Computed values

Compound; Symmetry; Case; Functional; Result
Sr2ScTiO6; Fm-3m; -; r²SCAN; calculated band gap 0.00 eV
NiCu8Al3; C2; Li substituting for Cu (site 5 of 5), 1 in 32; r²SCAN+SOC; mean density of states in a window of roughly ±0.4 eV centred on E_F 0.337 states/eV per atom
La₂CaSe₄; P2/m, no. 10; Ag dopant on a Ca site (Ag_Ca), 1 out of 4; r²SCAN; energy of substitution 5.27 eV
InLa₂Ge₂; P4/mbm, no. 127; Zr dopant on a La site (Zr_La), x_Zr = 25%; GGA-PBEsol; mean density of states in a window of roughly ±0.4 eV centred on E_F 0.446 states/eV per atom